Simulation summary

At the rev-vdW-DF2 level, the band of the O-H stretch of weakly hydrogen-bonded OH bonded to Si (the higher in wavenumber of 2 such; 2 modes per cell) at the reacting site before the step O-H* + Si(nPr)(OMe)3 → O-Si(OMe)3* + C3H8 on OH-terminated α-cristobalite SiO2(101) with 4.9 single Si-OH groups per nm² (1.6 nm² cell) shows an average length of the stretching bonds of 0.976 angstrom. According to GGA-PBEsol, the band of the O-H stretch of weakly hydrogen-bonded OH bonded to Ga and In (one mode per cell) at the reacting site after the step O-H* + Si2Cl6 → O-Si(SiCl3)Cl2* + HCl (SiCl3 = trichlorosilyl) on amorphous InGaZnO4 with a surface OH density of 6.9 nm⁻² (1.2 nm² cell) (remark: one small patch, and a learned potential made the glass; the product may have lower forms) has an average length of the stretching bonds of 0.982 angstrom. At the rev-vdW-DF2 level, the band of the antisymmetric C-H stretch of CH2 bonded to C and S (mixed with the antisymmetric C-H stretch of CH3 bonded to C; one mode per cell) at the reacting site after the step EtSH → SEt* + H* (EtSH dissociates at a bond to H) on adsorbate-free W(110) (1.1 nm² cell) (remark: the product may have lower forms) shows an average length of the stretching bonds of 1.101 angstrom. According to rev-vdW-DF2, the band of the Si-H stretch of SiH bonded to three Si (one mode per cell) beside the reacting site before the step H2O(g) → OH* + H* (at the two atoms of one dimer (bare Si and bare Ge)) on otherwise H-passivated Si(001)-(2×1) surface (2.4 nm² cell) has an average length of the stretching bonds of 1.505 angstrom. According to rev-vdW-DF2, the band of the O-H stretch of hydrogen-bonded OH bonded to two Al and Zn (the lower in wavenumber of 2 such; one mode per cell) at the reacting site after the step O-SiMe3* + ZnEt2 → O-ZnEt* + SiMe3Et (earlier: SiMe3(NMe2) binds at O-H and loses NMe2 as HNMe2) on hydroxylated α-Al2O3(0001), with 15.3 bridging OH per nm² (1.4 nm² cell) (remark: the product may have lower forms) has an average length of the stretching bonds of 0.989 angstrom. At the rev-vdW-DF2 level, the band of the antisymmetric N-C stretch of CH3 bonded to N (mixed with the rock of CH3 bonded to N; the 3rd highest in wavenumber of 3 such; 3 modes per cell) at the reacting site after the step Ti(NMe2)4 → Ti(NMe2)3* + NMe2* on bare Ir(111) (1.0 nm² cell) (remark: the product may have lower forms) shows an average length of the stretching bonds of 1.471 angstrom. At the r²SCAN+rVV10 level, the band of the Hf-O stretch of OH bonded to Hf (one mode per cell) at the reacting site before the step O-H* + TaCl5 → O-TaCl4* + HCl on hydroxylated m-HfO2(-111) with 2.3 terminal and 2.3 bridging OH groups per nm² (1.3 nm² cell) shows an average length of the stretching bonds of 2.037 angstrom and a longitudinal interatomic force constant (Cartesian IFC) of the bond of 12.6 eV/Å². At the r²SCAN+rVV10 level, the band of the Si-C stretch of CH3 bonded to Si (one mode per cell) at the reacting site after the step SiHMe3 → SiMe3* + H* on adsorbate-free Mo(110) (1.1 nm² cell) (remark: the product may have lower forms) shows an average length of the stretching bonds of 1.892 angstrom and a longitudinal interatomic force constant (Cartesian IFC) of the bond of 12.1 eV/Å². At the r²SCAN+rVV10 level, the band of the Ge-Si stretch of Si bonded to three C and Ge (mixed with the skeletal bend at Si bonded to three C and Ge; one mode per cell) at the reacting site after the step Ge-H* + SiMe3(NMe2) → Ge-SiMe3* + HNMe2 on H/Ge(111) at 1 ML coverage (one H atop each surface Ge) (1.2 nm² cell) (remark: the product may have lower forms) shows an average length of the stretching bonds of 2.411 angstrom, a longitudinal interatomic force constant (Cartesian IFC) of the bond of 7.5 eV/Å² and a participation of the named motion in the band of 61 %. According to r²SCAN+rVV10, the band of the Al-C stretch of CH3 bonded to Al (mixed with the rock of CH3 bonded to Al; one mode per cell) at the reacting site after the step AlMe3 → AlMe2* + Me* on bare Rh(111) (1.0 nm² cell) (remark: the product may have lower forms) has an average length of the stretching bonds of 1.948 angstrom, a longitudinal interatomic force constant (Cartesian IFC) of the bond of 12.1 eV/Å² and a participation of the named motion in the band of 48 %. According to GGA-PBEsol, the band of the antisymmetric C-H stretch of CH3 bonded to N (the lower in wavenumber of 2 such; 2 modes per cell) at the reacting site after the step N-H* + Mo(NtBu)2(NMe2)2 → N-Mo(NtBu)2(NMe2)* + HNMe2 on β-Si3N4(0001) with 6.0 NH2/nm² and 6.0 NH/nm² (1.5 nm² cell) (remark: the product may have lower forms) has an average length of the stretching bonds of 1.111 angstrom.